DFT results

Within PBEsol on HSE06 geometries, a nearest-neighbor C_N–Si_N pair in β-silicon nitride (charge -1, spin 1/2, on the N site with 3 Si at a mean 1.73 Å and the N site with 3 Si at a mean 1.73 Å, about C1 symmetry, nucleus: Si with 3 N at 1.73 to 1.76 Å and 1 Si at 2.11 Å, with the most spin) (remark: this charge is never the stable one) is found to have a N↑ − N↓ in the atom's Voronoi cell of 0.176 electrons.

Within LDA on PBEsol geometries, randomly placed W atoms on Ir sites in IrAl [Pm-3m] (2.8 per 100 lattice sites, or 6% of the Ir sites) is found to have an electronic density of states at the Fermi energy, N(EF) of 0.18 states/(eV atom).

Within RPBE + harmonic transition-state theory on rescaled r²SCAN geometries and vibrations, diffusion of interstitial O in titanium carbide [Fm-3m] (at rest O takes a site of C and pushes that atom out) (remark: not checked against measurements; a lower path may have been missed; most of the impurity would be trapped at vacancies, so a measured diffusivity would be lower) is found to have a log10 of the diffusion coefficient in m²/s at 100 °C of -63.9, a log10 of the diffusion coefficient in m²/s at 400 °C of -38.9, a log10 of the diffusion coefficient in m²/s at 800 °C of -27.3, a diffusion activation energy Q (from the slope of the Arrhenius plot at 400 °C) of 4.16 eV and a log10 D0 (D0 in m²/s, T = 400 °C) of -7.7.

An ordered monolayer of the phosphonic acid C6H7O3P (R-PO(OH)2 → RPO3H* + ½ H2, R = phenyl) on bare Cu(110) (3.72 molecules per nm², 1 per cell) was studied in rev-vdW-DF2 (remark: this kind of calculation missed its lab check; such tilts were far too large), where its chain tilt angle from the surface normal equals 38 degrees.